We ran r²SCAN+rVV10 on C$_{13}$H$_{10}$BrN$_{3}$O in P$\bar{1}$ and found that its mean Bader charge (C) is 0.32 e, its mean Bader charge (H) is 0.11 e, its mean Bader charge (O) is -1.26 e, its mean Bader charge (N) is -1.31 e and its mean Bader charge (Br) is -0.06 e.

When PtZn$_{2}$ in Cmcm is calculated with r²SCAN, the absorption of a small sphere in water (400 to 700 nm) is 20 μm²/μm³ and the absorption of a small sphere in water (700 to 1350 nm) is 5.2 μm²/μm³.

When Ni3ZnGa3 in R-3m is calculated with r²SCAN, the mean Bader basin volume (Ni) is 12.7 Å³, the mean Bader basin volume (Zn) is 12.6 Å³ and the mean Bader basin volume (Ga) is 13.8 Å³.

We ran r²SCAN+rVV10 on CeFrTe3Zn in Cmcm and found that its mean Bader basin volume (Fr) is 44.5 Å³, its mean Bader basin volume (Ce) is 22.3 Å³, its mean Bader basin volume (Zn) is 17.1 Å³ and its mean Bader basin volume (Te) is 48.9 Å³.

When MnFeAl in I4mm is calculated with r²SCAN, the mean spins with what they induce (Mn) is 3.31 μB and the mean spins with what they induce (Fe) is 2.46 μB.

When LaCo$_{2}$Ni$_{3}$ in Pmma is calculated with r²SCAN, the formation energy is -0.1 eV per atom.

We ran r²SCAN on Nb$_{14}$MoRu in Cmmm and found that its mean Bader basin volume (Nb) is 17.2 Å³, its mean Bader basin volume (Mo) is 18.8 Å³ and its mean Bader basin volume (Ru) is 20.6 Å³.

When Ti$_{2}$TaMo$_{3}$ in Cmmm is calculated with r²SCAN, the permittivity at 633 nm (ε1) is -1.9 and the permittivity at 633 nm (ε2) is 16.

We ran r²SCAN+rVV10 on Rb2LiHgCl5 in Cmc21 and found that its mean Bader charge (Rb) is 0.86 e, its mean Bader charge (Li) is 0.90 e, its mean Bader charge (Hg) is 0.93 e and its mean Bader charge (Cl) is -0.71 e.

We ran r²SCAN on Ti$_{8}$CoSb$_{2}$ in C2/m and found that its nearest neighbours (Ti–Co) is 2.43 Å, its nearest neighbours (Ti–Ti) is 2.56 Å and its nearest neighbours (Ti–Sb) is 2.80 Å.

We ran HSE06 on Li$_{3}$MnPdO$_{6}$ in C2 and found that its computed band gap is 0.2 eV.

We ran r²SCAN on Ca$_{4}$YZn$_{5}$ in P4/mmm and found that its bulk modulus is 41 GPa.

When Fe$_{2}$NiPd in P4/mmm is calculated with r²SCAN, the magnetic moment is 1.8 μB per atom.

When minrecordite CaZn(CO$_{3}$)$_{2}$ is calculated with HSE06, the computed band gap is 6.2 eV.

When Ti5Te6Se2 in C2/m is calculated with r²SCAN+rVV10, the states at the Fermi level per eV per atom of its element (Ti 3d) is 0.78, the states at the Fermi level per eV per atom of its element (Te 5s) is 0.005, the states at the Fermi level per eV per atom of its element (Te 5p) is 0.097 and the states at the Fermi level per eV per atom of its element (Se 4p) is 0.075.

We ran r²SCAN on Rh$_{6}$ZnIn$_{5}$ in Cmmm and found that its mean Bader basin volume (Rh) is 17.7 Å³, its mean Bader basin volume (Zn) is 11.7 Å³ and its mean Bader basin volume (In) is 14.6 Å³.

We ran r²SCAN+rVV10 shifted to the HSE06 gap on BaIn$_{2}$Se$_{4}$ in I422 and found that its refractive index at long wavelengths is 2.45, its electronic permittivity is 5.98, its refractive index at 589 nm is 2.63, its birefringence at long wavelengths is 0.185, its birefringence at 589 nm is 0.235 and its Abbe number is 9.3.

We ran r²SCAN+rVV10 on AgIn$_{5}$S$_{8}$ in P$\bar{4}$2m and found that its hole mass (in the ab plane) is 0.99 m_e.

We ran r²SCAN on Mg2Ru2SnGe in P4mm and found that its computed band gap with spin-orbit coupling is 0.00 eV.

When MgPtZn in P$\bar{6}$2m is calculated with r²SCAN, the mean Bader basin volume (Mg) is 6.0 Å³, the mean Bader basin volume (Pt) is 29.6 Å³ and the mean Bader basin volume (Zn) is 14.1 Å³.

We ran r²SCAN on β-HfB$_{2}$O$_{5}$ and found that its electron effective mass is 2.50 electron masses.

We ran r²SCAN on Ba$_{2}$Pd$_{6}$InGa in R$\bar{3}$ and found that its elastic constant (C11) is 119 GPa, its elastic constant (C12) is 56.2 GPa, its elastic constant (C13) is 52.5 GPa, its elastic constant (C33) is 103 GPa, its elastic constant (C44) is 9.2 GPa and its elastic constant (C14) is -4.0 GPa.

We ran r²SCAN on CaPtSbO$_{6}$ in P$\bar{3}$1c and found that its bulk modulus is 112 GPa.

We ran r²SCAN on MgTiRhPt in F$\bar{4}$3m and found that its permittivity at 633 nm (ε1) is 4.3 and its permittivity at 633 nm (ε2) is 16.

We ran r²SCAN+rVV10 on HPOF2 in Pbca and found that its hole mass (along b) is 8.0 m_e and its hole mass (along a) is 11 m_e.

We ran r²SCAN on Pd$_{5}$Pt$_{2}$Al in Pbam and found that its electrons per atom (filled shells, Pd 4d) is 9.3, its band centre from the Fermi level (filled shells, Pd 4d) is -2.77 eV, its electrons per atom (filled shells, Pt 5d) is 9.0, its band centre from the Fermi level (filled shells, Pt 5d) is -3.05 eV, its electrons per atom (filled shells, Al 3p) is 2.0 and its band centre from the Fermi level (filled shells, Al 3p) is -4.24 eV.

When CrTi$_{2}$Te$_{6}$ in P$\bar{3}$m1 is calculated with r²SCAN+rVV10, the bulk modulus is 35 GPa.

We ran r²SCAN on BaPtOsO6 in P312 and found that its volume is 15 Å³ per atom.

When Li$_{2}$Cu$_{5}$Si$_{4}$O$_{14}$ in P$\bar{1}$ is calculated with r²SCAN+U, the formation energy is -2.1 eV per atom.

When TiVMoPt in F$\bar{4}$3m is calculated with r²SCAN, the interband ε2 (0.5 eV) is 56, the interband ε2 (0.75 eV) is 50, the interband ε2 (1 eV) is 31, the interband ε2 (1.25 eV) is 30, the interband ε2 (1.5 eV) is 44 and the interband ε2 (2 eV) is 39.

When Ag$_{2}$PuCl$_{6}$ in Pnnm is calculated with r²SCAN+U, the sizes of spin moments (with spin-orbit coupling, Pu) is 3.77 μB and the net spin moment (with spin-orbit coupling) is 3.86 μB per formula unit.

We ran r²SCAN on ZrNi$_{4}$Ga in F$\bar{4}$3m and found that its permittivity at 633 nm (ε1) is -2.8 and its permittivity at 633 nm (ε2) is 19.